Crystal  Symmetry  System  Functional  Remark  Result
amorphous InGaZnO4  -  Ga atom (bonded to 4 O; 3.95 Å from the defect) at an O vacancy (charge 0; the missing O was bonded to 2 In, 1 Ga and 1 Zn; nearest metals Ga at 1.4 Å, In at 2.0 Å, Zn at 2.5 Å, In at 2.7 Å and Zn at 3.2 Å)  DFT-r2SCAN  not checked against measurements; a learned potential made the glass; with the core hole its sign may differ  initial-state Ga 1s binding-energy shift (relative to its element's mean in the defect-free film) -0.32 eV; initial-state Ga 1s binding-energy shift (relative to the same atom without the defect) -0.26 eV
dissociative ionization of gaseous GeF by electron impact to form Ge⁺ + F + 2 e⁻  -  -  ωB97M-V//ωB97X-D3(BJ)  not checked against measurements  thermochemical threshold energy at 0 K 12.93 eV
CH<sub>3</sub>NHC* → CH<sub>2</sub>NHC* + H* step on the Ni-terminated δ-Ni<sub>2</sub>Si(100) slab (axes b < a < c)  -  -  rev-vdW-DF2  -  C-H distance in the transition state (breaking bond) 1.63 Å; magnitude of the transition state's imaginary frequency (rigid slab) 840 cm-1; net Bader charge on the adsorbate in the transition state -0.43 e; zero-point correction to the forward barrier -0.18 eV
an antiparallel bilayer of HfSe2 sliding from AbC AcB to AbC BaC stacking  -  under a vertical pressure of 8 GPa, sites lettered from the bottom, anions in capitals  rev-vdW-DF2  not checked against measurements; sensitive to the choice of valence shells  sliding barrier 60.49 meV per unit cell; sliding barrier per area 5.010 meV/Å²; peak interlayer shear stress 1161 MPa
diamond (C)  -  C self-interstitial next to a C self-interstitial, in its lowest form at each charge  DD-r²SCAN  -  relaxation volume (charge 0) 19.1 Å³; slope of the formation energy with tensile biaxial strain in the (001) plane (charge 0, minimum over orientations) -1192 meV/%; slope of the formation energy with tensile biaxial strain in the (001) plane (charge 0, maximum over orientations) -646 meV/%; slope of the formation energy with tensile strain under uniaxial stress along [110] (charge 0, minimum over orientations) -646 meV/%; slope of the formation energy with tensile strain under uniaxial stress along [110] (charge 0, maximum over orientations) -149 meV/%
amorphous In-Ga-Zn-O (In:Ga:Zn = 4:2:3)  -  Zn atom (neighbours O at 1.97, 1.98, 2.00 and 2.16 Å; nearest metal Zn at 2.83 Å; 2.3 Å from the defect) at an O vacancy (charge +2; the missing O was bonded to 2 In and 2 Zn; nearest metals Zn at 2.3 Å, In at 2.5 Å, Zn at 2.6 Å, In at 3.1 Å and In at 3.3 Å)  LAK ΔSCF on r²SCAN geometries  not checked against measurements; a learned potential made the glass; without the cell's charged background, about 0.2 eV higher per unit of positive charge  core-level Zn 2p binding-energy shift (relative to its element's mean in the defect-free film) 0.32 eV
hydroxylated α-cristobalite SiO<sub>2</sub>(101) (4.9 OH/nm², single silanols)  -  etch step (*O)3Ge(OH) + HF(g) + H2O(g) → (*O)3GeF + H2O(g) + H2O(g) (HF replacing OH, with H2O as the proton's relay; Ge in place of the reacting Si atom), 1.63 nm² cell  transition-state theory on r²SCAN+rVV10  this method missed its lab check on barriers; a lower path may exist; the products lie above the transition state  log10 of the rate constant of crossing the barrier in s⁻¹ (from the adsorbed state, 25 °C) 1.7; log10 of the rate constant of crossing the barrier in s⁻¹ (from the adsorbed state, 250 °C) 6.1; log10 of the rate constant of crossing the barrier in s⁻¹ (from the adsorbed state, 600 °C) 8.4
Ir(CH<sub>2</sub>CHCH<sub>2</sub>)<sub>2</sub> on the (111) surface of iridium  -  -  rev-vdW-DF2  -  net Bader charge on the adsorbate -0.06 e; work function change on adsorption (one adsorbate per 1.03 nm²) -1.21 eV; highest harmonic wavenumber of the adsorbate 3081 cm-1
monoclinic HfO<sub>2</sub>(-111) hydroxylated to 2.3 bridged and 2.3 terminal OH groups/nm²  -  Cl atom (in Cl3Hf; bonded to Hf, and to Hf of the surface; one of 2 alike) of reacted HfCl4 (split into Cl3Hf (on Hf and O) and Cl (on Hf)), coverage 0.76 per nm²  HSE06 ΔSCF on r²SCAN+rVV10 geometries  its lab check passed, but had no case like this; other products may be lower  core-level Cl 2p3/2 binding energy (from the vacuum level of the adsorbate-free surface, calibrated to one measured line) 203.85 eV
gaseous Hf(SH)2  -  name: bis(sulfanyl)hafnium  binary-encounter-Bethe (BEB) theory on Hartree-Fock orbitals with an ωB97M-V threshold  not checked against measurements; Hartree-Fock's electronic state may differ from DFT's  peak total electron-impact ionization cross section 13.2 Å²; electron energy at the peak of the ionization cross section 58 eV
L12 ZrRh<sub>3</sub>  #221  -  DFT-HSE06  not checked against measurements  product ρλ of resistivity and mean free path (constant mean free path) 8.02 ×10⁻¹⁶ Ω m²
a single Ru adatom on Ru(0001) with Sb in a quarter of its top layer  -  -  transition-state theory on RPBE with PBEsol's prefactor  not checked against measurements; functionals disagree on its spin; the added element's arrangement is assumed; the prefactor is assumed, and may be tenfold off  rate per path of exchange with a surface atom (25 °C) 24 s⁻¹; rate per path of exchange with a surface atom (100 °C) 4000 s⁻¹; rate per path of exchange with a surface atom (250 °C) 1.3e+06 s⁻¹; rate per path of exchange with a surface atom (400 °C) 3.3e+07 s⁻¹
the gas-phase reaction IrF3 → IrF2 + F  -  -  a collision-limit estimate on r²SCAN-D4//PBE0-D3(BJ)  not checked against measurements  log10 of an upper bound on the high-pressure rate constant in s⁻¹ (200 °C) -20.2; log10 of an upper bound on the high-pressure rate constant in s⁻¹ (300 °C) -13.9; log10 of an upper bound on the high-pressure rate constant in s⁻¹ (400 °C) -9.5
Si<sub>0.5</sub>Ge<sub>0.5</sub>(100)(2×1) with one F per dimer atom  -  etch step (*Si)2(*SiF)GeF + HF(g) → (*Si)2GeF2 + *SiHF (HF breaking the Ge-Si dimer bond), at a site where one Ge atom starts bonded to F at 1.74, Si at 2.40, Si at 2.41, Si at 2.46 Å, 1.22 nm² cell  transition-state theory on HSE06-D3(BJ)//r²SCAN+rVV10  r2SCAN+rVV10 missed its lab check on barriers; one random arrangement of the alloy  log10 of the rate of crossing the barrier in s⁻¹ (from the gas at 1 Torr, per free site, 25 °C) -17.9; log10 of the rate of crossing the barrier in s⁻¹ (from the gas at 1 Torr, per free site, 250 °C) -8.9; log10 of the rate of crossing the barrier in s⁻¹ (from the gas at 1 Torr, per free site, 600 °C) -4.0; log10 of the rate constant of crossing the barrier in s⁻¹ (from the adsorbed state, 25 °C) -12.6; log10 of the rate constant of crossing the barrier in s⁻¹ (from the adsorbed state, 250 °C) -1.6; log10 of the rate constant of crossing the barrier in s⁻¹ (from the adsorbed state, 600 °C) 4.2
H-covered Si(001)-2×1, with one As atom in the nearest like top site that isn't bonded to the site  -  reaction H* + H* → H2(g) (recombinative desorption) at the two atoms of one dimer (Si-H and Si-H), no H on As, 2.36 nm² cell  RPBE//r²SCAN+rVV10  not checked against measurements  reaction energy (to the separated products) 1.84 eV; reaction energy (to the adsorbed products, before desorption) 1.86 eV; desorption energy of the gaseous product -0.02 eV
thermal Al<sub>3</sub>Sc ALD sequence ScCl<sub>3</sub>/purge/Al(CH<sub>3</sub>CH(CH<sub>2</sub>)CH<sub>3</sub>)3/purge on Al/Sc-terminated Al<sub>3</sub>Sc(111)  -  doses: 10 Pa for 2 s then 100 Pa for 10 s, with 5 s purges  a mean-field microkinetic model on RPBE//rev-vdW-DF2 (worse than guessing on published processes)  this model missed its lab check; no growth of Al3Sc; that may be false, as this functional puts deposition too far uphill  net Al growth per cycle (100 °C) 0.00 atoms/nm²; net Sc growth per cycle (100 °C) 0.00 atoms/nm²; net Al growth per cycle (200 °C) 0.00 atoms/nm²; net Sc growth per cycle (200 °C) 0.00 atoms/nm²; net Al growth per cycle (300 °C) 0.00 atoms/nm²; net Sc growth per cycle (300 °C) 0.00 atoms/nm²
hydroxylated w-ZnO(0001) with 5.6 bridging OH nm⁻²  -  reaction SiMe3(NMe2) → SiMe3* + NMe2* (SiMe3(NMe2) = (dimethylamino)trimethylsilane), 1.08 nm² cell, gas at 10 Pa  transition-state theory on HSE06-D3(BJ)//r²SCAN+rVV10  r2SCAN+rVV10 missed its lab check on sticking probabilities; includes a rearrangement of the surface; other bonds change too; the polar slab has an unscreened field; the product can fall back, so it assumes a further step that takes 1 s; the saddle may be that of another motion  log10 of the net rate per site in s⁻¹, ignoring competing reactions (150 °C) 0.7; log10 of the net rate per site in s⁻¹, ignoring competing reactions (250 °C) -0.1; log10 of the net rate per site in s⁻¹, ignoring competing reactions (350 °C) -0.6; log10 of the net rate per site in s⁻¹, ignoring competing reactions (450 °C) -2.0
vapor-phase oxidative addition (OA) step Co(CH<sub>2</sub>CHCH<sub>2</sub>)(CO)<sub>2</sub> + SiH<sub>2</sub>Cl<sub>2</sub> → CoH(CH<sub>2</sub>CHCH<sub>2</sub>)(SiHCl<sub>2</sub>)(CO)<sub>2</sub>  -  -  PW6B95-D3(BJ)//ωB97X-D3(BJ)  the same calculation in ωB97M-V missed its lab check on transition metals' reaction enthalpies; a species has a lower, rearranged form; the bond is only partly broken in the product  reaction enthalpy at 298 K -38.5 kJ/mol
Si  -  lattice vacancy, net spin 1 μB at charge -1 and 0 μB at charge -2  DFT-HSE06  the spin is unsure; one vibration describes it poorly; such barriers missed their lab check, and real ones can be far lower  classical capture barrier from the configuration-coordinate curves (electron capture at charge -1) 0.08 eV; Marcus capture barrier (electron capture at charge -1) 0.01 eV
gas-phase reaction between RuOF<sub>4</sub> and HCl yielding the addition product Ru(OH)ClF<sub>4</sub>  -  -  ωB97X-D3(BJ)  spin-contaminated  Hirshfeld charge on the Ru in the product 0.88 e
HfZrO<sub>4</sub>  #7  Pt substituting for Hf, net spin 0 μB at charge -2 and 1 μB at charge -3, in a metastable form at charge -2  DD-r²SCAN  it has rearranged away from the named sites; one charge is never the lowest (negative U)  transition level above valence band (-2/-3) 4.42 eV; transition level below conduction band (-2/-3) 1.92 eV
β-ZrF4(-111)  -  reaction ZrI* + 3 F* → Zr vacancy + ZrF3I(g) at a top Zr atom (originally bonded to 6 F), 1.80 nm² cell  r²SCAN+rVV10  not checked against measurements  desorption energy of the etch product 2.65 eV
BBB* → B2* + B* on Rh(211)  -  -  rev-vdW-DF2  the saddle has no imaginary mode on a rigid slab  B-B distance in the transition state (breaking bond) 2.39 Å; net Bader charge on the adsorbate in the transition state 0.51 e; zero-point correction to the forward barrier -0.04 eV
Cl-decorated O vacancy near the interface of amorphous HfO<sub>2</sub> on amorphous In<sub>2</sub>O<sub>3</sub>  -  2.4 Å into the amorphous In2O3 from interface 1  DFT-HSE06  one site in one model; a lower structure may be missing; includes a wider rearrangement of the stack; not checked against measurements  binding energy (positive if bound) relative to a free Cl atom (charge +2 before and after) -0.27 eV; binding energy (positive if bound) relative to a free Cl atom (Fermi level at the VBM of amorphous In2O3) 1.31 eV; binding energy (positive if bound) relative to a free Cl atom (Fermi level at mid-gap of amorphous In2O3) 0.29 eV